Computed values

| compound | symmetry | method | density of states within about 0.4 eV of the Fermi level [states/eV per atom] |
|---|---|---|---|
| HfNb2S8Ta | C2/m | HSE06+D3(BJ) | 0.276 |